first intermediate in the aqueous cleavage of the Si-O bond of Si(OH)F2-OSi(OH)3 (a cluster model of SiO2) by HF with H3PO4, 3 further explicit waters, etchant at 1 mol/L, its parts already together, associative path; at this point: adduct / ωB97M-V/SMD//B3LYP-D4 / Si-O Wiberg bond order (bond to the leaving group): 0.66 / intrinsic atomic orbital charge on the central Si: 2.01 e / intrinsic atomic orbital charge on the leaving O: -1.02 e
InP (indium phosphide), In-site Si next to an In monovacancy (SiIn–VIn), charge state -1, total spin 1/2, approximate point group C1 / HSE06 / net spin on all the In atoms: 0.04 electrons / net spin on all the P atoms: 0.96 electrons / net spin on all the Si atoms: 0.00 electrons
CCHCHCHCO* dissociation into CHCHCHC* and CO* on Ir(100) / optB88-vdW//rev-vdW-DF2 (remark: the same calculation in rev-vdW-DF2 missed its lab check) / activation barrier from the adsorbed reactant: 0.27 eV
α-cristobalite SiO2(101) surface with 4.9 OCH3 groups per nm², etch step (*O)3Si(OCH3) + HCl(g) → (*O)3SiCl + CH3OH(g) (HCl replacing OCH3), 1.63 nm² supercell / HSE06-D3(BJ)//r2SCAN+rVV10 with a CCSD(T) cluster correction (remark: r2SCAN+rVV10 missed its lab check on barriers) / activation barrier (from the adsorbed state): 1.42 eV / transition-state energy (relative to the separated reactants): 1.14 eV / reverse barrier (from the adsorbed products): 1.13 eV / overall barrier (largest rise from any state to a later one, desorption included): 1.42 eV
cleavage of hydrogen from surface-bound CH2OH, with HCHO and H both staying adsorbed, on Ni2Al3(10-11) terminated by aluminum / optB88-vdW//rev-vdW-DF2 (remark: not checked against measurements) / reaction energy (each species adsorbed separately): -0.97 eV
perovskite SrZrO3 with 1 In for Zr and 1 Ta for Zr in 8 formula units, lowest arrangement found, stress-free, space group P-1, pseudocubic axes a ≤ b ≤ c / LDA (remark: not checked against measurements) / lattice constant a: 4.034 Å / lattice constant b: 4.047 Å / lattice constant c: 4.058 Å / volume per formula unit: 66.25 Å³ / mean bond angle at the anions that join octahedra: 154.5 degrees / largest deviation of a cell angle from 90°: 0.6 degrees
adsorbed SiH3SiH2SiH2 on Si-terminated NiSi2(111) carrying 8.7 pre-adsorbed Cl per nm², 1.15 nm² surface supercell / rev-vdW-DF2 (remark: this method missed its lab check on clean surfaces; the surface itself rearranges; the layer rearranges into a higher form than its reference, and a lower one may exist; an adsorbed state may be short-lived) / change in adsorption energy from the clean surface (positive if weaker): 1.39 eV
GaAs (gallium arsenide), Ga-site B next to antisite Ga on the As sublattice (BGa–GaAs), ground-state configuration in each charge state / DD-r2SCAN / lowest principal value of the elastic dipole (positive if it expands the crystal) (charge -1, Fermi level at the valence band top): -12.1 eV / middle principal value of the elastic dipole (positive if it expands the crystal) (charge -1, Fermi level at the valence band top): -6.7 eV / highest principal value of the elastic dipole (positive if it expands the crystal) (charge -1, Fermi level at the valence band top): -5.6 eV
bilayer of GaSe-type GaInS2 (S-Ga-In-S from the bottom) on GaSe in AbbA CbbC stacking, stacking sequence read from the bottom up, capital letters denote anions, lattice-matched by strain / HSE06-D3(BJ) on r2SCAN+rVV10 geometries (remark: not checked against measurements) / electrostatic potential step (vacuum above minus below): -402.6 mV
uncoated RuAl(110) substrate, ordered monolayer of the alcohol C10H5F17O (R-OH → RO* + ½ H2, R = 1H,1H,2H,2H-perfluorodecyl), 2-molecule cell, 2.28 molecules/nm² / optB88-vdW on rev-vdW-DF2 geometries (remark: this kind of calculation missed its lab check; r2SCAN+rVV10's magnetism here may be an artefact; such changes were mostly too negative; noisy by about 0.05 eV) / change in work function on coating: -0.79 eV
zircon-type hafnium silicate, Hf-site La next to Si-site P (LaHf–PSi), ground-state configuration in each charge state / r2SCAN (remark: its two charges lie on unlike sites or axes; not checked against measurements) / transition level above valence band (0/-2): 5.07 eV / pressure coefficient of the transition level's height above the valence band (0/-2): 22 meV/GPa / pressure coefficient of the transition level's depth below the conduction band (0/-2): 2 meV/GPa
AlN (aluminum nitride), Al-site Ge next to Al-site Ti (GeAl–TiAl), charge -1, spin 1/2, about Cs symmetry, nucleus: Al with 4 N at 1.83 to 1.91 Å, 3.29 Å from the atom with the most spin, mean of 2 alike / DD-PBE0 on HSE06 geometries (remark: the isotropic part lacks core polarization) / isotropic ²⁷Al hyperfine coupling a: 8.34 MHz / axial ²⁷Al hyperfine coupling b (A∥ = a + 2b): 0.76 MHz
hydroxylated β-Ga2O3(010), with 5.8 terminal OH and 5.8 bridging OH per nm², reaction O-H* + In(NMe2)3 → O-In(NMe2)2* + HNMe2 (first ligand exchange), 1.37 nm² cell / HSE06-D3(BJ)//r2SCAN+rVV10 (remark: not checked against measurements; a more strongly bound state lies off this path) / adsorption energy before reaction (negative if bound): -2.14 eV
hydroxylated hexagonal La2O3(0001), with 10.0 OH per nm², surface O atom (bonded to 2 La, and to Zr of the adsorbate; 0.3 Å below the adsorbate-free surface's top heavy atom) beside the adsorbed product of the step O-H* + Zr(NMe2)4 → O-Zr(NMe2)3* + HNMe2, coverage 0.83 per nm² / r2SCAN ΔSCF on r2SCAN+rVV10 geometries (remark: its lab check passed, but had no case like this; one of several forms of this termination; the surface is metastable, as it has a lower form; the substrate's O line converged slowly; the product may have lower forms; a little less sure, as it converged slowly) / core-level O 1s binding-energy shift (relative to the substrate's own line): 0.25 eV / final-state (screening) part of the O 1s shift (relative to the substrate's own line): 0.19 eV
HfO2 (Pca21), N on O's site next to Zr on Hf's site, charge 0, spin 1/2, on the O site with 3 Hf at a mean 2.10 Å, about C1 symmetry, nucleus: Zr with 6 O at 2.04 to 2.24 Å and 1 N at 2.19 Å, part of the defect, 2.19 Å from the atom with the most spin / DD-PBE0 on HSE06 geometries (remark: the electron may be partly the host's own) / net spin on the atom (in its Voronoi cell): -0.006 electrons
a single W adatom on Cu(100) with Ga in a quarter of its top layer / PBEsol (remark: not checked against measurements; the adatom is metastable, as it's lower once it enters or rearranges the surface; functionals disagree on its spin; the added element's arrangement is assumed) / hopping diffusion barrier in the easiest direction: 0.925 eV / barrier for exchange with a surface atom: 0.298 eV